## FeScGeSe5 [Cm]
r2SCAN+rVV10 results
total magnetic moment per atom: 0.00 μ_B/atom

## YTi3Mo2Fe12 [P-62m]
DFT-r2SCAN results
total magnetic moment per atom: 1.41 μ_B/atom

## Mn2Pd3S6 [P-3m1]
DFT-r2SCAN results
total magnetic moment per atom: 0.00 μ_B/atom

## Na2FeAlMo2O10 [P-6m2]
DFT-r2SCAN results
total magnetic moment per atom: 0.00 μ_B/atom

## HfAl4GeSb [Pmm2]
DFT-r2SCAN results
total magnetic moment per atom: 0.00 μ_B/atom

## MnNi2 [Immm]
DFT-r2SCAN results
total magnetic moment per atom: 0.00 μ_B/atom

## Pd2VGe [P63/mmc]
DFT-r2SCAN results
total magnetic moment per atom: 0.00 μ_B/atom

## Ba5C2F2 [P21/m]
DFT-r2SCAN results
remark: the magnetic order is undecided
total magnetic moment per atom: 0.07 μ_B/atom

## Ni3Cu [P63/mmc]
DFT-r2SCAN results
total magnetic moment per atom: 0.43 μ_B/atom

## Cu2GeO4 [I41/a]
r2SCAN+U+rVV10 results
total magnetic moment per atom: 0.00 μ_B/atom

## BaSeO2(SO4) [P21]
DFT-r2SCAN results
total magnetic moment per atom: 0.00 μ_B/atom

## NiScRhO5 [Cc]
r2SCAN+U results
total magnetic moment per atom: 0.00 μ_B/atom

## Y3Ni6N [Cm]
DFT-r2SCAN results
remark: the magnetic order is undecided
total magnetic moment per atom: 0.16 μ_B/atom

## Ba2CuNbO6 [Fm-3m]
DFT-HSE06 results
total magnetic moment per atom: 0.00 μ_B/atom

## RbNaCrSe2 [P21/m]
r2SCAN+rVV10 results
total magnetic moment per atom: 0.00 μ_B/atom

## PtAu2O5 [P-1]
DFT-r2SCAN results
total magnetic moment per atom: 0.00 μ_B/atom

## NiPd4Au6 [C2/m]
DFT-r2SCAN results
total magnetic moment per atom: 0.00 μ_B/atom

## AuTaO4 [C2/c]
DFT-r2SCAN results
total magnetic moment per atom: 0.00 μ_B/atom

## Cu2TaO4 [P-1]
DFT-r2SCAN results
total magnetic moment per atom: 0.00 μ_B/atom

## CuSn(OH)6 [P-1]
r2SCAN+rVV10 results
remark: the magnetic order is undecided
total magnetic moment per atom: 0.00 μ_B/atom

## MnWSiS6 [Pm]
r2SCAN+rVV10 results
remark: the magnetic order is undecided
total magnetic moment per atom: 0.00 μ_B/atom

## MgMnO2 [I-42d]
r2SCAN+U results
total magnetic moment per atom: 0.00 μ_B/atom

## YInHfTe5 [P31m]
r2SCAN+rVV10 results
total magnetic moment per atom: 0.00 μ_B/atom

## K3Ti2NH3OF15 [P1]
DFT-r2SCAN results
total magnetic moment per atom: 0.00 μ_B/atom